Calculated properties

According to LDA, Hf2TiN2 (C2/m) (remark: doubtful: it includes the strain energy of another functional's geometry) has a formation energy per atom of -1.79 eV per atom. According to MACE-MPA-0 (machine-learned potential), a Cu dopant on a Cd site (site 1 of 6) in Cd8S5SeTe2 (Pmm2) (1 of 16 replaced) has a substitutional energy of 0.85 eV. According to PBEsol, a Rh7Pt2(0001) slab (P-31m) (19.8 Å thick) has a DOS near EF (about ±0.2 eV) of 1.566 states/eV per atom. According to r²SCAN, Au8SiGeO8 (P-4) has a directionally averaged hole effective mass (harmonic mean) of 1.413 mₑ, a Hill-averaged shear modulus GH of 12.48 GPa, an E_VRH of 35.74 GPa, a mixing energy relative to Au4SiO4 and Au4GeO4 in the P42/n structure of -0.221 meV atom⁻¹, a Poisson's ratio from the Hill-averaged bulk and shear moduli of 0.432 and a polycrystalline longitudinal elastic wave velocity vl of 3.088 km s⁻¹. At the r²SCAN+SOC level, the (010) surface of CaRhZn (Pnma) (8.7 Å film) (remark: doubtful: it includes the strain energy of another functional's geometry) shows a surface energy per unit area of 1.07 J m⁻². At the AM05 level, Ge substituting for B in LiBC4N4 (P-43m) (1 in 4) (remark: doubtful: it includes the strain energy of another functional's geometry) shows a substitutional energy of 4.78 eV. At the HISS level, Zn2In3 (P63/mmc) shows a DOS near EF (about ±0.4 eV) of 0.316 states/eV per atom. According to AM05, an As dopant on a Ge site in CoGaGe (Pnma) (25% As substitution) has a DOS near EF (about ±0.4 eV) of 0.580 states/eV per atom. According to PBEsol, an Ag3Sn(100) slab (I4/mmm) (4.2 Å thick) (remark: doubtful: the k-mesh, or the interpolation on it, may be too coarse) has a DOS near EF (about ±0.2 eV) of 0.468 states/eV per atom. At the HSE06 level, Au7In6Sb2 (P-3m1) (remark: doubtful: it includes the strain energy of another functional's geometry) shows a formation energy per atom of -0.12 eV per atom. According to HSE06, a ZrPd3(100) slab (I4/mmm) (4.0 Å thick) has a workfunction of 4.32 eV. At the r²SCAN level, a Sc4RhInGa2(11-20) slab (R-3m) (9.5 Å thick) shows a workfunction of 3.56 eV. At the LAK level, Rh2Ni5Al7 (P2/m) shows a DOS near EF (about ±0.4 eV) of 0.433 states/eV per atom. According to PBEsol, a neutral As-on-P antisite in Ga4PAs2Sb (Amm2) (vs. pure elements, 32 atoms/cell) has a defect formation energy of 0.04 eV. According to HSE06, the (110) surface of In2PBi (I-42d) (4.5 Å film) has a VBM depth below vacuum of 5.17 eV. At the r²SCAN level, HfZrN2 (Pmmn) shows a V/N of 11.8 Å^3/atom. According to rSCAN, Ag2Al2S2TeSe (P1) (remark: doubtful: it includes the strain energy of another functional's geometry) has a formation energy per atom of -0.74 eV per atom. At the PET-OMat-S (machine-learned potential) level, Pt2Al (Pnma) shows a V/N of 14.9 Å^3/atom. According to BEEF-vdW, the (010) surface of Sc2NiAs (Amm2) (5.5 Å film) has a calculated bandgap of 0.00 eV. According to r²SCAN+SOC, a neutral Pt vacancy (site 2 of 3) in Ca2Pt4ZnSn3 (P-4m2) (30-atom cell) has a DOS near EF (about ±0.4 eV) of 0.449 states/eV per atom. According to r²SCAN, the neutral C vacancy (site 5 of 7) in Si5C7 (Pm) (24-atom simulation cell) has a largest displacement magnitude among host-lattice atoms of 0.394 Å. According to r²SCAN, a TiSnS2Se2(110) slab (Imm2) (15.3 Å thick) has a surface energy per unit area of 0.25 J m⁻². At the LDA level, a Ru2Al3(110) slab (I4/mmm) (8.7 Å thick) shows a DOS near EF (about ±0.2 eV) of 0.517 states/eV per atom. At the rev-vdW-DF2 level, a Ti3CuAl2(001) slab (P2/m) (20.5 Å thick) (remark: doubtful: it includes the strain energy of another functional's geometry) shows a surface energy per unit area of 1.94 J m⁻². At the LDA level, AlGaSeSTe (Cc) shows a formation energy per atom of -0.69 eV per atom. According to HSE06@PBE, NaO4I (C2/c) has a calculated largest energy gap near the Fermi level of 4.123 eV and a calculated E_gap (HOMO-LUMO) of 4.123 eV. According to HSE06, a neutral Ru-on-Ti antisite (site 2 of 2) in Ti3WRu4 (R-3m) (32-atom simulation cell) has a DOS near EF (about ±0.4 eV) of 0.354 states/eV per atom. According to PET-OMAD-S (machine-learned potential), Mg5IrPd4 (P4/mmm) has an incompressibility of 107 GPa. At the r²SCAN level, a Ca2MnBiO6(010) slab (C2/m) (11.1 Å thick) (remark: not the ground state) shows an average nearest-neighbor distance ⟨dNN⟩ of 2.000 Å, a film thickness (nucleus to nucleus) of 10.34 Å and a separation of the closest pair of atoms of 1.680 Å. At the HSE06 level, an In4GeS3(100) slab (Pmmn) (11.1 Å thick) shows a calculated bandgap of 0.00 eV. According to PBEsol0, YAgSSe (R-3m) has a calculated largest energy gap near the Fermi level of 3.002 eV and a calculated E_gap (HOMO-LUMO) of 3.002 eV. According to HSE06, the neutral vanadium vacancy in TaNb4VC3 (P1) (36-atom simulation cell) has a DOS near EF (about ±0.4 eV) of 0.340 states/eV per atom.